DFT results

an O vacancy with added F near the interface of Al₂O₃ on In₀.₅Ga₀.₅As(001) terminated by As (5.2 Å into the amorphous Al2O3 from interface 1, the upper As-terminated (001) face of In0.5Ga0.5As against Al2O3) was studied in DFT-r2SCAN (remark: one site in one model; shallow levels aren't counted), where its sole stable charge state within the In₀.₅Ga₀.₅As band gap equals 1 e.